Computed values

| Formula | Symmetry | Theory | Calculated direct bandgap Eg,dir (G0W0 with SOC) [eV] | Calculated ΔEg (direct minus fundamental, SOC-corrected G0W0) [eV] |
|---|---|---|---|---|
| WSbI | #186 | G0W0 from r2SCAN (with r2SCAN's spin-orbit coupling added) | 1.22 | 0.41 |
| Sr₈Be₂GeSi₅B₄O₂₈ | #3 | G0W0 from r2SCAN (with r2SCAN's spin-orbit coupling added) | 7.75 | 0.00 |
| rhombohedral LaAlO₃ | - | G0W0 from r2SCAN (with r2SCAN's spin-orbit coupling added) | 6.12 | 0.07 |
| ordered MgTe₀.₈S₀.₂ | #119 | G0W0 from r2SCAN (with r2SCAN's spin-orbit coupling added) | 3.68 | 0.00 |
| HfGeS3 | R3c | G0W0 from r2SCAN (with r2SCAN's spin-orbit coupling added) | 1.60 | 0.02 |
| chalcopyrite CdGeAs2 | I-42d | G0W0 from r2SCAN (with r2SCAN's spin-orbit coupling added) | 0.36 | 0.00 |
| rhombohedral KNbO₃ | #160 | G0W0 from r2SCAN (with r2SCAN's spin-orbit coupling added) | 4.70 | 0.92 |
| MgBe3Te4 | I-42m | G0W0 from r2SCAN (with r2SCAN's spin-orbit coupling added) | 3.09 | 0.00 |
| LiSn₂N₃ | #36 | G0W0 from r2SCAN (with r2SCAN's spin-orbit coupling added) | 2.10 | 0.00 |
| Al2Si4O10(O2) | P-1 | G0W0 from r2SCAN | 8.10 | 0.01 |
| ZnPtS₂ | #131 | G0W0 from r2SCAN (with r2SCAN's spin-orbit coupling added) | 2.49 | 0.75 |
| NaSbSe₂ | #15 | G0W0 from r2SCAN (with r2SCAN's spin-orbit coupling added) | 1.41 | 0.04 |